DFT results

We ran r2SCAN+rVV10 on the point defect Br(S) (site 1 of 2) in a sheet of ZrTiSnS6 (zirconium titanium tin sulfide) (1 in every 24 substituted) and found that its work function is 5.8 eV.